When a pair made of a Zr-on-Al substitution and a La-on-Al substitution (ZrAl–LaAl) in alpha-Al<sub>2</sub>O<sub>3</sub> (lowest-energy configuration for each charge state) is calculated with DD-r2SCAN (remark: not checked against measurements), the relaxation volume in charge state -1 with the Fermi level at the valence band maximum is 33.9 Å3 and the ΔV<sub>rel</sub> (q = -1, E<sub>F</sub> = E<sub>C</sub>) is 25.8 Å3. When the reaction Si-H* + W(NtBu)2(NMe2)2 → Si-NMe2* + WH(NtBu)2(NMe2) (ligand's swap with surface hydrogen) on H-terminated Si(100)-(2×1) with one H per dimer atom (simulation cell of area 1.18 nm²) is calculated with RPBE//r2SCAN+rVV10 (remark: not checked against measurements), the initial-state adsorption energy ΔE<sub>ads</sub> (negative if energetically favourable) is 0.64 eV, the reaction energy from separated reactants to separated products is 0.36 eV, the net energy change for adsorption plus surface reaction, starting from separated reactants and excluding product desorption is 1.76 eV and the gaseous product desorption energy is -1.40 eV. We ran RPBE//rev-vdW-DF2 on the reaction AlH3(N(CH3)3)* → AlH2(N(CH3)3)* + H* on Al-terminated RuAl(100) precovered with 2.5 Me-amd per nm² (1.61 nm² cell, Me-amd: N,N'-dimethylacetamidinate) and found that its E<sub>TS</sub> − E<sub>IS</sub>, with the adsorbed reactant as initial state is 0.87 eV. We ran a mean-field microkinetic model on optB88-vdW//rev-vdW-DF2 (worse than guessing on published processes) on thermal ALD of CuAl on Al/Cu-terminated η2-CuAl(001) (axes b < c < a) from Cu(hfac)2, then AlI3, then H2 (doses: 10 Pa for 2 s then 100 Pa for 10 s then 100 Pa for 10 s, with 5 s purges, hfac: hexafluoroacetylacetonate) (remark: this model missed its lab check; the precursor already loosens a ligand as it lands; the model has no sink for the precursor's carbon, so any that stays limits growth; saturation is unsure, as dense layers rebuild the surface; no growth of CuAl, with solid Al2O3 favoured; that may be false, as this functional puts deposition too far uphill; not yet steady) and found that its net number of Al atoms deposited per unit area per cycle at 200 °C is -0.013 atoms/nm² and its net number of Cu atoms deposited per unit area per cycle at 200 °C is 0.00 atoms/nm².